First-principles data

Q: What does DFT-LDA give for Co$_2$PtSi$_2$(100) (space group P4/mbm, no. 127) (13.2 Å thick film) (remark: doubtful: a missing or small moment may come from starting with too little spin, or none)?
A: The electronic DOS in a window of about ±0.2 eV centered on the Fermi energy is 0.739 states/eV per atom.